DFT results

At the transition-state theory on rev-vdW-DF2//r2SCAN+rVV10 level, the reaction butanal → C4H7O* + H* (as an enolate) on hydroxylated m-ZrO2(-111) surface (4.5 bridging OH/nm²) (at a gas pressure of 10 Pa, in a 1.33 nm² simulation cell) (remark: this method missed its lab check on sticking probabilities; includes a rearrangement of the surface; with estimated vibrations) shows a log10 of the rate constant of the reaction from the adsorbed state in s⁻¹ (250 °C) of 7.2.

At the transition-state theory on optB88-vdW//r2SCAN+rVV10 level, the reaction Ru(acac)2(CO)2 → Ru(acac)2(CO)* + CO (Ru(acac)2(CO)2 = bis(acetylacetonato)dicarbonylruthenium) on OH- and NH-terminated β-Si3N4(0001) (6.0 OH/nm², 6.0 NH/nm²) (at a gas pressure of 10 Pa, in a 1.50 nm² simulation cell) (remark: r2SCAN+rVV10 missed its lab check on sticking probabilities; a lower path may exist; the saddle may be that of another motion; the slab has a lower form; with estimated vibrations) shows a log10 of the rate constant of the reaction from the adsorbed state in s⁻¹ (250 °C) of -6.0.

According to transition-state theory on HSE06-D3(BJ)//r2SCAN+rVV10, the reaction [C6H5N]H* + Ru(EtCp)2 → [C6H5N]Ru(EtCp)* + EtCpH (Ru(EtCp)2 = bis(ethylcyclopentadienyl)ruthenium) at a full inhibitor layer of aniline (bound by aniline + OH* → C6H6N* + H2O; 4.2 per nm²), less one molecule per cell, on amorphous HfO2 with 6.7 OH per nm² (1.19 nm² cell, gas at 10 Pa) (remark: not checked against measurements; one patch of a glass that a learned potential made; with estimated vibrations) has a log10 of the rate constant of the reaction from the adsorbed state in s⁻¹ (250 °C) of -16.6.

At the transition-state theory on optB88-vdW//r2SCAN+rVV10 level, the reaction MoO2Cl2 → MoO2Cl* + Cl* at a full inhibitor layer of ethanol (bound by EtOH → C2H5O* + ½ H2; 5.7 per nm²), less one molecule per cell, on clean Ru(0001) (at a gas pressure of 10 Pa, in a 1.57 nm² simulation cell) (remark: not checked against measurements; from a constrained structure, not a true saddle; the adsorbed precursor is ionized, so this holds only at about one per cell; the inhibitors move aside, over an unknown barrier; the top may be a constrained point on the way into the layer; with estimated vibrations) shows a log10 of the rate constant of the reaction from the adsorbed state in s⁻¹ (400 °C) of 9.5.

At the transition-state theory on rev-vdW-DF2//r2SCAN+rVV10 level, the reaction MoO2Cl2 → MoO2Cl2* (between the inhibitors) at a full inhibitor layer of pyridine (bound by pyridine → C5H4N* + ½ H2; 4.7 per nm²) on bare W(110) (1.48 nm² cell, gas at 10 Pa) (remark: not checked against measurements; from a constrained structure, not a true saddle; the adsorbed precursor is ionized, so this holds only at about one per cell; the inhibitors move aside, over an unknown barrier; the top may be a constrained point on the way into the layer; with estimated vibrations) shows a log10 of the rate constant of the reaction from the adsorbed state in s⁻¹ (400 °C) of 7.5.

According to transition-state theory on optB88-vdW//r2SCAN+rVV10, the reaction AcOH → OAc* + H* (by O-H scission, opening one of the surface's Si-Si bonds; AcOH = acetic acid) on Si(100)-(2×1), with one H on each dimer atom (1.18 nm² cell, gas at 10 Pa) (remark: r2SCAN+rVV10 missed its lab check on sticking probabilities; with estimated vibrations) has a log10 of the rate constant of the reaction from the adsorbed state in s⁻¹ (250 °C) of -2.0.

According to transition-state theory on rev-vdW-DF2//r2SCAN+rVV10, the reaction O-H* + AlMe2(OiPr) → O-AlMe(OiPr)* + CH4 (AlMe2(OiPr) = isopropoxodimethylaluminium) at a full inhibitor layer of acetic acid (bound by AcOH + OH* → C2H3O2* + H2O; 3.4 per nm²), less one molecule per cell, on a-SiO2 with a surface OH coverage of 4.1 per nm² (at a gas pressure of 10 Pa, in a 1.45 nm² simulation cell) (remark: not checked against measurements; one patch of a glass that a learned potential made; the slab has a lower form; with estimated vibrations) has a log10 of the rate constant of the reaction from the adsorbed state in s⁻¹ (250 °C) of 5.2.

According to transition-state theory on HSE06-D3(BJ)//r2SCAN+rVV10, the reaction AlMe3 → AlMe2* + Me* (AlMe3 = trimethylaluminium) at a full inhibitor layer of aniline (bound by aniline + OH* → C6H6N* + H2O; 4.5 per nm²), less one molecule per cell, on a-Al2O3 with a surface OH coverage of 7.2 per nm² (at a gas pressure of 10 Pa, in a 1.11 nm² simulation cell) (remark: not checked against measurements; one patch of a glass that a learned potential made; the slab has a lower form; with estimated vibrations) has a log10 of the rate constant of the reaction from the adsorbed state in s⁻¹ (250 °C) of 4.3.

At the transition-state theory on rev-vdW-DF2//r2SCAN+rVV10 level, the reaction [C5H7O2]* + Mo(NMe2)4 → NMe2* + [C5H7O2]Mo(NMe2)3* (Mo(NMe2)4 = tetrakis(dimethylamido)molybdenum) at a full inhibitor layer of acetylacetone (enol) (bound by Hacac → C5H7O2* + ½ H2; 3.3 per nm²), less one molecule per cell, on clean Mo(110) (at a gas pressure of 10 Pa, in a 1.54 nm² simulation cell) (remark: not checked against measurements; an unconfirmed saddle; the reference layer relaxed to a lower form; with estimated vibrations) shows a log10 of the rate constant of the reaction from the adsorbed state in s⁻¹ (250 °C) of -24.2.

At the transition-state theory on rev-vdW-DF2//r2SCAN+rVV10 level, the reaction HfCp2Me2 → Hf(C5H5)2Me* + Me* (HfCp2Me2 = bis(cyclopentadienyl)dimethylhafnium) on a-Ta2O5 with a surface OH coverage of 4.7 per nm² (at a gas pressure of 10 Pa, in a 1.27 nm² simulation cell) (remark: this method missed its lab check on sticking probabilities; one patch of a glass that a learned potential made; the slab has a lower form; with estimated vibrations) shows a log10 of the rate constant of the reaction from the adsorbed state in s⁻¹ (250 °C) of 6.0.

At the transition-state theory on optB88-vdW//r2SCAN+rVV10 level, the reaction H2 → H* + H* (on the surface's metal atoms) on Cu(100), with half a layer of Cl in fourfold hollows (c(2×2)) (at a gas pressure of 10 Pa, in a 1.01 nm² simulation cell) (remark: r2SCAN+rVV10 missed its lab check on barriers; with estimated vibrations) shows a log10 of the rate constant of the reaction from the adsorbed state in s⁻¹ (250 °C) of -7.4.